| Formula | Space group | Method | Remark | Result |
|---|---|---|---|---|
| Y2(SO4)3 | C2/c | DFT-r2SCAN | - | first-order pressure coefficient of the electronic gap 69.0 meV/GPa; calculated band gap volume deformation potential -4.55 eV; calculated change in the smallest direct energy gap per unit volumetric strain -3.98 eV; bulk modulus B 65.9 GPa |
| Ca<sub>2</sub>O<sub>4</sub>V | I-42d | r2SCAN+U | - | first-order pressure coefficient of the electronic gap 21.4 meV/GPa; calculated band gap volume deformation potential -1.68 eV; calculated change in the smallest direct energy gap per unit volumetric strain -1.68 eV; relative change in magnetic moment per unit volumetric strain, (dM/M)/(dV/V) 0.11; bulk modulus B 78.9 GPa |
| KNaNbO<sub>5</sub>Sm | P4/nmm | DFT-r2SCAN | 4f levels left out | first-order pressure coefficient of the electronic gap 14.8 meV/GPa; calculated band gap volume deformation potential -1.24 eV; calculated change in the smallest direct energy gap per unit volumetric strain -1.25 eV; bulk modulus B 83.6 GPa |
| Bi<sub>5</sub>O<sub>12</sub>Y<sub>3</sub> | I-43m | DFT-r2SCAN | - | first-order pressure coefficient of the electronic gap -21.0 meV/GPa; calculated band gap volume deformation potential 1.46 eV; calculated change in the smallest direct energy gap per unit volumetric strain 1.56 eV; bulk modulus B 69.8 GPa |
| BaCaGe | P4/nmm | DFT-r2SCAN | - | first-order pressure coefficient of the electronic gap -73.6 meV/GPa; calculated band gap volume deformation potential 2.30 eV; calculated change in the smallest direct energy gap per unit volumetric strain 2.30 eV; bulk modulus B 31.3 GPa |
| In<sub>2</sub>MnO<sub>8</sub>Te | Cmmm | r2SCAN+U | - | first-order pressure coefficient of the electronic gap 25.2 meV/GPa; calculated band gap volume deformation potential -4.26 eV; calculated change in the smallest direct energy gap per unit volumetric strain -4.45 eV; relative change in magnetic moment per unit volumetric strain, (dM/M)/(dV/V) 0.68; bulk modulus B 169 GPa |
| Ba<sub>3</sub>Mn<sub>3</sub>N<sub>5</sub> | P-1 | DFT-r2SCAN | - | first-order pressure coefficient of the electronic gap -5.1 meV/GPa; calculated band gap volume deformation potential 0.37 eV; calculated change in the smallest direct energy gap per unit volumetric strain 2.12 eV; relative change in magnetic moment per unit volumetric strain, (dM/M)/(dV/V) 0.80; bulk modulus B 72.8 GPa |
| CaMnO<sub>6</sub>SrTi | P2<sub>1</sub> | r2SCAN+U | - | first-order pressure coefficient of the electronic gap 33.6 meV/GPa; calculated band gap volume deformation potential -6.40 eV; calculated change in the smallest direct energy gap per unit volumetric strain -6.40 eV; relative change in magnetic moment per unit volumetric strain, (dM/M)/(dV/V) 0.46; bulk modulus B 191 GPa |